DFT results

a bilayer of α-In2Se3-type Ga2Se3 (fourfold side down) in AbBcA BaAcB stacking, sites lettered from the bottom, anions in capitals / DFT (LDA) (remark: not checked against measurements; rough, as the gap is nearly or fully closed) / calculated band gap: 0.1 eV
GeCl4 adsorbed on bare anatase TiO2(101), coverage 0.86 per nm², intact / RPBE-D3//r2SCAN+rVV10 (remark: not checked against measurements; at best metastable, as a reacted form is lower in r2SCAN+rVV10) / E_slab+ads − E_slab − E_ads,free: -0.56 eV
H₂ adsorbed on monolayer MoS₂ (freestanding), coverage 0.72 per nm², intact / ωB97M-V//r2SCAN+rVV10 (remark: not checked against measurements) / E_slab+ads − E_slab − E_ads,free: -0.05 eV
H₂PO₄⁻-assisted hydrolysis of the Si–O bond in Si(OSiH₃)₂(OH)-OSiH₃ (SiO₂ cluster model) in aqueous solution, 3 further explicit waters, etchant at 1 mol/L, associative path / r2SCAN-D4/SMD//B3LYP-D4 (remark: this method missed its lab check; in ωB97M-V/SMD it lies below a neighboring minimum, so is no barrier from that side) / Gibbs energy ΔG of transition state 3 (hydrogen transfer step) with respect to infinitely separated reactants at 25 °C: 45.8 kJ mol⁻¹ / relative Gibbs energy of TS4 (Si-O bond breaking, 25 °C, separated reactants set to zero): 52.7 kJ mol⁻¹
reduced-density amorphous InGaZnO₄ (ρ = 5.53 g cm⁻³), nearest metal to an H on metal at an O vacancy holding two H (charge 0) / HSE06 on r2SCAN geometries (remark: such values missed their lab check, which had only other elements; a learned potential made the glass; some sites aren't minima in HSE06) / mean magnitude of the ¹¹⁵In quadrupolar coupling constant C_Q over 6 sites where that atom is In: 406 MHz / magnitude of the ¹¹⁵In NQCC C_Q, lowest of 6 In-occupied sites: 111 MHz / ¹¹⁵In C_Q magnitude (max. of 6 In sites): 641 MHz / 1σ scatter of absolute ¹¹⁵In C_Q values over 6 sites occupied by In: 217 MHz
monoclinic-phase (001) HfO₂ on top of a-SiO₂, O atom (bonded to 2 Si at 1.61 to 1.62 Å with an angle of 129°; 4.8 Å from the defect's centre; 6.1 Å into the amorphous SiO2 from the interface) at interstitial H (charge -1; 5.2 Å into the amorphous SiO2 from the interface) in a stack / PBEsol ΔSCF on HSE06 geometries (remark: atoms' shifts narrowly missed their lab check; one small model of the interface) / E_B(O 1s, with defect) − E_B(O 1s, same atom without defect): -0.51 eV / O 1s ΔBE, initial-state part (with defect minus without, same atom): -0.50 eV / final-state (screening) contribution to the O 1s binding energy shift relative to the same atom in the defect-free structure: -0.01 eV
vacant N site near the interface of SiO₂ on Si₃N₄, 0.3 Å into the amorphous Si3N4 from interface 2, at a site bonded to 3 Si / DFT-HSE06 (remark: one site in one model) / spin-only total magnetic moment of the supercell, charge state -1: 0.00 μB / closest Si–Si distance across the vacancy at charge -1: 2.30 Å
gaseous Hf(OiPr)3, name: triisopropoxohafnium / binary-encounter-Bethe (BEB) theory on Hartree-Fock orbitals with an ωB97M-V threshold (remark: not checked against measurements; Hartree-Fock's electronic state may differ from DFT's) / electron-impact ionisation rate coefficient for Maxwellian electrons at kT = 2 eV: 1.5e-15 m³/s / electron-impact ionisation rate coefficient for Maxwellian electrons at kT = 3 eV: 7.6e-15 m³/s / electron-impact ionisation rate coefficient for Maxwellian electrons at kT = 5 eV: 4.1e-14 m³/s / electron-impact ionisation rate coefficient for Maxwellian electrons at kT = 10 eV: 2.1e-13 m³/s